Calculated properties

Within r2SCAN+rVV10, RbAgHfTe3 in P21/m is found to have a density of 6.57 g/cm³, an energy above competing phases of -17 meV/atom and a cohesive energy of 3.94 eV/atom.

Al1 Cu2 In1 Te4 in I-4 was studied in HSE06+D3, where its calculated band gap equals 1.75 eV.

Within r²SCAN, Zr3GaC2 in P63/mmc is found to have a density of 6.46 g/cm³, an energy above competing phases of 0 meV/atom, a cohesive energy of 6.77 eV/atom and a states at Fermi level of 0.24 per eV per atom.

a cation-ordered orthorhombic zinc titanium nitride(010) slab was studied in r²SCAN, where its surface energy equals 1.79 J/m².

Within MPB, on r2SCAN+rVV10 with the gap of HSE06, Ba1 Te4 Y2 in Pnma (remark: the shortest wavelength that was tried) is found to have a shortest wavelength at which a waveguide's dispersion is anomalous of 979 nm.

a N3 O1 Ti3(100) slab in I-43m was studied in r²SCAN, where its surface energy equals 1.08 J/m².

As4 Se1 Th5 in Immm was studied in r²SCAN, where its energy of formation equals -1.64 eV per atom.

Ga1 Pt3 Y4 in Pm was studied in r²SCAN, where its volume equals 22.5 Å³ per atom.

Within r²SCAN, O4 Sn2 Ti1 in P42/mbc is found to have an energy of formation of -2.20 eV per atom.

Within r2SCAN+U, Gd1 O4 V2 in Fddd is found to have a largest atomic moment of 6.83 μB, a magnetisation of 0.00 T and a lead of parallel spins over the best other order of -66 meV per magnetic atom.

Within r²SCAN, BaTa4O6 in P4/mmm is found to have a density of 11.10 g/cm³, an energy above competing phases of 18 meV/atom, a cohesive energy of 7.30 eV/atom and a states at Fermi level of 0.17 per eV per atom.

Within Boltzmann equation in PET-MAD, on a structure that the potential relaxed and DFT didn't, In1 La3 Se6 in Cmc21 (temperature: 300) is found to have a mean lattice thermal conductivity at 300 K by the Boltzmann equation in a learned potential of 1.65 W/(m K), a lattice thermal conductivity in its best direction at 300 K by the Boltzmann equation in a learned potential of 1.85 W/(m K), a lattice thermal conductivity in its worst direction at 300 K by the Boltzmann equation in a learned potential of 1.38 W/(m K), a ratio of the best direction's lattice thermal conductivity to the worst's at 300 K by the Boltzmann equation in a learned potential of 1.34, a mean lattice thermal conductivity with one isotope of each element at 300 K by the Boltzmann equation in a learned potential of 1.66 W/(m K) and a mean width of the phonons, as a share of their frequency, at 300 K by the Boltzmann equation in a learned potential of 1.66 %.

Within AMSET, without screening, in r2SCAN with spin-orbit coupling, Au2 Ga1 In1 O4 in P-3m1 (temperature: 600, carriers: holes, doping: 19) is found to have a Seebeck coefficient with 10¹⁹ holes per cm³ at 600 K by AMSET of 4 μV/K.

The (103) surface of BaCd2O3 in Immm was studied in r²SCAN, where its surface energy equals 0.76 J/m².

Within a fit to the RPA's screening (on r2SCAN's bands), Mg2 N3 P1 in Cmc21 is found to have an inverse range of the screening of 1.40 Å⁻¹.

Within Meep, on r2SCAN, La5PdSe4 in I4/mmm is found to have a wire-grid extinction ratio at 365 nm of 12.0 dB and a wire-grid transmittance at 365 nm of 69 %.

O10 Sn3 Sr4 in I4/mmm was studied in r2SCAN+rVV10, where its energy of formation equals -2.61 eV per atom.

sodium rhodanide in Pnma was studied in HSEsol, where its energy of formation equals -0.35 eV per atom. As measured, NaSCN (Pnma) has a formation enthalpy of -41.73 kcal/mol (thiocyanate, 298 K).

Within r²SCAN, Ge1 S1 Sc2 in R-3m is found to have a spin polarisation of the current, negative for the minority spin of 0.00 %, a lowest plasma frequency of any direction of 2.55 eV, a highest plasma frequency of any direction of 3.09 eV, a resistivity times mean free path of 33.9 10⁻¹⁶ Ω m², a resistivity times mean free path, along the best axis of 30.5 10⁻¹⁶ Ω m² and a resistivity times mean free path, along the worst axis of 43.7 10⁻¹⁶ Ω m².

Mn1 Mo1 Nb4 in P4/mmm was studied in r²SCAN, where its volume equals 16.4 Å³ per atom.

Within r2SCAN+rVV10, Au1 K1 S2 in P4/mbm is found to have a density of 5.19 g/cm³, an energy above competing phases of -31 meV/atom and a cohesive energy of 3.39 eV/atom.

Within r²SCAN, YIrSi in Pnma is found to have an energy of formation of -1.14 eV per atom.

Within r²SCAN, Cd2 O1 S1 in I-42d is found to have a volume of 20.3 Å³ per atom.

Within r²SCAN, Ni2Ir in Immm is found to have a spin polarisation of the current, negative for the minority spin of 25 %, a lowest plasma frequency of any direction of 4.57 eV, a highest plasma frequency of any direction of 6.74 eV, a resistivity times mean free path of 7.9 10⁻¹⁶ Ω m², a resistivity times mean free path, along the best axis of 5.1 10⁻¹⁶ Ω m² and a resistivity times mean free path, along the worst axis of 12.0 10⁻¹⁶ Ω m².